Calculated properties

## C4H6N7NaO2 (space group P21/c)
r2SCAN+rVV10 results
H 1s orbital occupancy per atom: 0.5
hydrogen 1s band centre (filled states only, valence band top at zero): -6.09 eV